Calculated properties

We ran r2SCAN on Be₂CoLi₂ in I4/mmm and found that its net magnetic moment μ is 0.00 μB/atom.

We ran PBE on NiGeSe in Pca2₁ and found that its net magnetic moment μ is 0.00 μB/atom.

When mercury(II) telluride in F4̄3m is calculated with r2SCAN+rVV10, the net magnetic moment μ is 0.00 μB/atom.

When Mg₅Ca₃Si₄O₁₆ in Pm is calculated with r2SCAN, the net magnetic moment μ is 0.00 μB/atom.

When Ag₃K₃F₁₃ in P1 is calculated with r2SCAN+rVV10 (remark: the magnetic order is undecided), the net magnetic moment μ is 0.05 μB/atom.

We ran r2SCAN+U on Fe₂CaSiO₆ in Cc and found that its net magnetic moment μ is 0.00 μB/atom.

When rhenium(VI) oxide in P6₃/mmc is calculated with PBE, the net magnetic moment μ is 0.00 μB/atom.

When caesium tetrafluoroargentate(III) in I4/mcm is calculated with r2SCANh, the net magnetic moment μ is 0.00 μB/atom.

We ran r2SCAN+rVV10 on TlTe₂ in Pmmm and found that its net magnetic moment μ is 0.00 μB/atom.

We ran r2SCAN on TaAgS₃ in Pmn2₁ and found that its net magnetic moment μ is 0.00 μB/atom.

When PtPd₃Ir₄Th₄ in Pmmm is calculated with r2SCAN, the net magnetic moment μ is 0.00 μB/atom.

When LaRhSn in Pnma is calculated with r2SCAN, the net magnetic moment μ is 0.00 μB/atom.